Calculated properties

r²SCAN+rVV10 gives an O dangling bond (backed by two Al) near the interface of amorphous Al2O3 on monolayer MoS2 (1.2 Å into the amorphous Al2O3 from interface 1) (remark: one site in one model; shallow levels aren't counted) a stable charge with the Fermi level at the VBM of monolayer MoS2 of 0.00 e and a stable charge with the Fermi level at the CBM of monolayer MoS2 of -1 e. CCSD(T)//ωB97X-D3(BJ) predicts that the gas-phase dissociative ionization e⁻ + CHFCl2 → CFCl2 + H⁺ + 2 e⁻ has a thermochemical threshold energy at 0 K of 17.75 eV. rev-vdW-DF2//r²SCAN+rVV10 predicts that the etch step (*Si)2(*SiCl)Si• + IF5(g) → (*Si)2(*SiCl)SiF + IF4(g) (the dangling bond taking F from IF5) on Si(100)-(2×1) slab fully Cl-capped at the dimers, one Cl per dimer atom (1.18 nm^2 surface supercell) (remark: r2SCAN+rVV10 missed its lab check on barriers; semilocal DFT tends to lower or remove radicals' barriers) has an activation barrier (from the adsorbed state) of -0.11 eV and a transition-state energy (relative to the separated reactants) of -0.34 eV. rev-vdW-DF2//r²SCAN+rVV10 predicts that the reaction O-SiHCl2* + NH2 → O-SiCl2* + NH3 (hydrogen abstraction by a radical; following O-H* + SiHCl3 → O-SiHCl2* + HCl; the grafted Si is bonded to one O of the surface) on OH-terminated α-cristobalite SiO2(101) with 4.9 OH nm⁻² as single silanols (slab area 1.63 nm² per cell) (remark: not checked against measurements) has a reaction energy (from the separated reactants to the separated products) of -0.92 eV, a reaction energy (from the separated reactants to the adsorbed products, before desorption) of -1.01 eV and a desorption energy of the gaseous product of 0.10 eV. r²SCAN predicts that a H interstitial complexed with a H interstitial (H_i–H_i) in zircon-type HfSiO4 (charge -2, C2 symmetry, atom: the other of the defect's two H, with 2 Si as neighbours) has a bond angle Si-H-Si of 161 degrees. r²SCAN predicts that an In atom (with a share of the trapped electrons; neighbours O at 2.13, 2.15, 2.19 and 2.33 Å; nearest metal Ga at 2.73 Å; 4.96 Å from the defect) at an O vacancy holding one H (charge -1; as H on metal; the missing O was bonded to 3 Ga; nearest metals Ga at 1.9 Å, Ga at 2.4 Å, Ga at 2.5 Å, Ga at 2.7 Å and Zn at 3.4 Å) in InGaZnO4 quenched into the amorphous state at 3 K ps⁻¹ (remark: such values missed their lab check, which had only other elements; a learned potential made the glass; it may ionize in a larger cell; metals trap two of the electrons, and in HSE06 such forms are almost never as stable as charge +1; the sign means little, as η is near 1) has a quadrupole coupling C_Q of ¹¹⁵In of -143 MHz and a field-gradient asymmetry η of 0.93. r²SCAN+rVV10//rev-vdW-DF2 gives CH adsorbed on Ru(0001) precovered with 3.9 N per nm² (1.02 nm² cell) (remark: the same calculation in rev-vdW-DF2 missed its lab check on clean surfaces; the search may have missed a lower arrangement of the layer) a formation energy (against CH4(g) and H2(g)) of 1.08 eV and a change in adsorption energy from the clean surface (positive if weaker) of 0.64 eV. scalar-relativistic r²SCAN predicts that a free pair of neutral lutetium and hafnium atoms (lowest-energy electronic state found) has a highest occupied orbital energy (0.9 Å apart) of -4.24 eV, a highest occupied orbital energy (1 Å apart) of -3.79 eV, a highest occupied orbital energy (1.1 Å apart) of -3.69 eV, a highest occupied orbital energy (1.2 Å apart) of -3.89 eV, a highest occupied orbital energy (1.3 Å apart) of -3.21 eV and a highest occupied orbital energy (1.4 Å apart) of -2.75 eV. ωB97M(2)//PBE0-D3(BJ) predicts that the gas-phase reaction SnCl2(NMe2)2 → SnCl2(NMe2) + NMe2 (remark: not checked against measurements) has a bond dissociation enthalpy at 298 K of 231.5 kJ/mol. rev-vdW-DF2 predicts that an ordered monolayer of the amine C4H11N (R-NH2 → RNH2*, R = butyl) on clean Mo(110) (4.77 × 10¹⁴ molecules/cm², 1 per cell) (remark: not checked against measurements) has a reaction energy per molecule (from the uncoated surface and the gas, negative if favourable) of -1.30 eV, a reaction energy per area (from the uncoated surface and the gas, negative if favourable) of -6.2 eV/nm² and a work function of the uncoated surface of 4.83 eV. r²SCAN with half a core hole gives an O atom (neighbours Ga at 1.90 Å (which has 4 O), Zn at 1.99 Å (4 O), In at 2.13 Å (6 O), In at 2.20 Å (6 O)) in amorphous phase of In-Ga-Zn-O with 1:2:1 cation stoichiometry (no defects, quench #4, broadening = 1 eV, energy calibrated to expt. ZnO peak) (remark: such values missed their lab check; a learned potential made the glass) an onset of the O K-edge absorption (where the cross-section reaches 0.25 Mb) of 532.79 eV, a centroid of the O K-edge absorption (over 528 to 548 eV) of 538.94 eV, a peak energy of the O K-edge absorption (1st of 2 peaks) of 534.7 eV and a peak energy of the O K-edge absorption (2nd of 2 peaks) of 537.9 eV. LAK on r²SCAN geometries predicts that a Zn atom (with a share of the trapped electrons; neighbours O at 1.88, 2.01 and 2.14 Å; nearest metal Ga at 2.44 Å; 1.4 Å from the defect) at an O vacancy (charge 0; the missing O was bonded to 1 Ga and 3 Zn; nearest metals Zn at 1.4 Å, Ga at 1.6 Å, Zn at 2.0 Å, Zn at 2.0 Å and Ga at 3.1 Å) in amorphous phase of In-Ga-Zn-O with 1:3:2 cation stoichiometry (remark: such values missed their lab check; a learned potential made the glass) has a quadrupole coupling C_Q of ⁶⁷Zn of 25.8 MHz and a field-gradient asymmetry η of 0.69. RPBE//rev-vdW-DF2 gives the reaction CH3N* → CH2N* + H* on N-terminated ε-TaN(10-11) an activation barrier from the adsorbed reactant of 0.93 eV. r²SCAN+rVV10 predicts that single Mo atom on freestanding 1T-HfSe2 monolayer with one Se vacancy in the top Se layer (adsorption site on approach from below) has a Bader charge of Mo of 0.10 e, a Hirshfeld moment of Mo of 0.89 μB, a net spin moment of 2 μB, a shortest Mo-Se distance of 2.45 Å and a shortest Mo-Hf distance of 2.81 Å. DFT-LDA gives monolayer In2S3 in the α-In2Se3 structure (at +2% biaxial strain, in a form with sixfold metals and the middle anion moved towards a lower metal, on the polar form's lattice) (remark: not checked against measurements) an energy relative to the polar form of 7.39 meV per 5-atom cell. G0W0 from r²SCAN + r²SCAN relaxation energies gives Sb on Be's site in wurtzite BeO (P63mc) (remark: an unsure finite-size correction; the host's gap may be too narrow; not converged with the cell's size; not checked against measurements) a transition level above valence band (+3/+2) of 3.62 eV, a transition level above valence band (+2/+1) of 3.88 eV and a transition level above valence band (-2/-3) of 8.66 eV. GGA-PBEsol gives wz-AlN with a cation-site B concentration of 16.7% ((0001) monodomain film, in-plane biaxial strain +1%, a single quasi-random Al40B8N48 configuration) (remark: not checked against measurements) a piezoelectric constant e33 of 1.67 C/m², a piezoelectric constant e31 of -0.49 C/m², a piezoelectric constant e15 of -0.10 C/m² and a piezoelectric constant e31,f of a clamped film of -1.04 C/m². detailed balance with unit sticking on optB88-vdW//rev-vdW-DF2 gives Al(EtCp)Cl2 adsorbed on Al-terminated RuAl(100) (remark: the same calculation in rev-vdW-DF2 missed its lab check on binding energies) a log10 of the desorption rate constant in s⁻¹ (200 °C) of -9.0, a log10 of the desorption rate constant in s⁻¹ (300 °C) of -4.1 and a log10 of the desorption rate constant in s⁻¹ (400 °C) of -0.7. PBEsol on r²SCAN geometries predicts that the model's 5 Mo atoms bonded to nine Mo and two O in the electrode in a stack of monoclinic HfO2(010) sandwiched between Mo(110) electrodes with 5.6 additional O atoms/nm² (remark: atoms' shifts narrowly missed their lab check; one small model of the interface) has a mean initial-state Mo 3d binding-energy shift (relative to the mean line inside the electrode) of 0.27 eV, a lowest initial-state Mo 3d binding-energy shift (relative to the mean line inside the electrode) of 0.14 eV and a highest initial-state Mo 3d binding-energy shift (relative to the mean line inside the electrode) of 0.38 eV. r²SCAN+rVV10 predicts that Ce-doped m-ZrO2 (P21/c, 6.25% of cation sites) with layer-by-layer dopant filling of adjacent cation planes normal to the polar phase's c axis (Zr30Ce2O64 supercell, zero stress) (remark: not checked against measurements) has a mean optical permittivity of 5.01. HSE gives C-site Ir (Ir_C) in 4H-SiC (P63mc) (4H, C(k) site, q = +1) (remark: from a small supercell, whose images affect the defect strongly) a distance from Ir to Si (the 3 nearest Si) of 2.18 Å, a stretching force constant between Ir and Si (the 3 nearest Si) of 20.8 eV/Å², a distance from Ir to Si (the 4th nearest Si) of 2.20 Å and a stretching force constant between Ir and Si (the 4th nearest Si) of 18.8 eV/Å². HSE06-D3(BJ)//r²SCAN+rVV10 predicts that the reaction NH2* + PhCOOH → C7H5O2* + NH3 (PhCOOH = benzoic acid) on amorphous Si3N4 with 4.3 NH2 and 4.3 NH per nm² (1.16 nm² cell) (remark: r2SCAN+rVV10 missed its lab check on barriers; its edge-sharing tetrahedra may be unusually reactive; one patch of a glass that a learned potential made; the slab has a lower form) has an activation barrier (from the adsorbed state) of 0.94 eV and a transition-state energy (relative to the separated reactants) of -0.29 eV. rev-vdW-DF2 predicts that sulfur incorporated substitutionally at one site in the highest atomic plane of the stepped iridium (211) surface (structural relaxation displaces sulfur from the site) has a height of S above the clean surface's top atoms of 0.48 Å, a displacement of S from the lattice site of 2.36 Å, a distance from S to the nearest Ir of 2.32 Å, a Bader charge of S of -0.22 e and a largest displacement of a host atom of 0.08 Å. scalar-relativistic LDA predicts that a free pair of neutral aluminum and tellurium atoms (lowest state identified, spin-unrestricted SCF) (remark: unlike r2SCAN's) has a net number of unpaired spins (0.4 Å apart) of 1. LDA on r²SCAN+rVV10 geometries gives a free-standing Hf0.5Zr0.5O2 slab (parent phase: monoclinic P21/c, orientation: (010), cation layers: 6) (alternating Hf and Zr planes, 2 H2O adsorbed per 27 Å² cell on each surface) (remark: the same calculation in r2SCAN+rVV10 missed its lab check) a surface energy (mean of both faces, relative to the crystal and free H2O at 0 K) of -0.53 J/m² and an energy change from the bare film (per H2O taken up, negative if favorable) of -1.808 eV. detailed balance with unit sticking on optB88-vdW//rev-vdW-DF2 predicts that CH3NH2 adspecies on the Si-terminated (011) surface of IrSi (cell axes b < a < c) (remark: the same calculation in rev-vdW-DF2 missed its lab check on binding energies) has a log10 of the desorption rate constant in s⁻¹ (200 °C) of 1.5, a log10 of the desorption rate constant in s⁻¹ (300 °C) of 4.1 and a log10 of the desorption rate constant in s⁻¹ (400 °C) of 5.9. B2GP-PLYP-D3(BJ)//ωB97X-D3(BJ) gives the gas-phase ion-pair formation e⁻ + Ta(NtBu)(NEtMe)3 → Ta(NEtMe)3⁺ + NtBu⁻ + e⁻ (remark: not checked against measurements) a thermochemical threshold energy at 0 K of 10.96 eV. HSE06 (relaxed in HSE06) gives F_i defect in amorphous In-Ga-Zn oxide, cation ratio In:Ga:Zn = 5:1:3 (site of a threefold-coordinated fluoride anion at charge -1, F bound to In at 2.17 Å and Zn at 2.20 and 2.23 Å, EF at the bottom of the conduction band, with respect to ½F2) (remark: a learned potential made the glass; not checked against measurements; one site in one model) a formation energy (charge -1) of -2.75 eV. LAK on r²SCAN geometries gives a Ga atom (bonded to 5 O; 2.49 Å from the defect) at interstitial H (charge +1; as a hydroxyl; nearest metals Ga at 2.5 Å, Ga at 2.6 Å, In at 2.7 Å, Ga at 2.7 Å and In at 2.9 Å) in amorphous In-Ga oxide (In:Ga = 1:2) (remark: such values missed their lab check; a learned potential made the glass; includes a lasting rearrangement of the glass) a quadrupole coupling C_Q of ⁷¹Ga of 18.6 MHz. DD-RSH-CAM gives O-site H (H_O) in cubic Sc2O3 (Ia-3) a distance from the H atom to its nearest neighbour, Sc (charge +1) of 2.18 Å, a displacement of the H atom from the lattice site (charge +1) of 0.05 Å, a distance from the H atom to its nearest neighbour, Sc (charge 0) of 2.06 Å, a displacement of the H atom from the lattice site (charge 0) of 0.19 Å, a distance from the H atom to its nearest neighbour, Sc (charge -1) of 2.00 Å and a displacement of the H atom from the lattice site (charge -1) of 0.50 Å. r²SCAN gives an O atom (bonded to 2 In and 2 Ga; 3.34 Å from the defect) at an O vacancy (charge +2; the missing O was bonded to 1 In and 2 Ga; nearest metals Ga at 2.3 Å, Ga at 2.3 Å, Ga at 2.6 Å, Ga at 2.8 Å and In at 3.1 Å) in amorphous In-Ga oxide (In:Ga = 1:1) (remark: such values missed their lab check; a learned potential made the glass) a quadrupole coupling C_Q of ¹⁷O of -2.97 MHz and a field-gradient asymmetry η of 0.81. r²SCAN gives Ti solute atom at the [1-10]-axis Σ11 symmetric tilt CSL boundary on the (113) plane of fcc Rh (area per solute atom of 0.84 nm²) (remark: this method missed its lab check) a segregation energy from a substitutional site in bulk Rh (negative if bound) (most stable site) of -0.05 eV.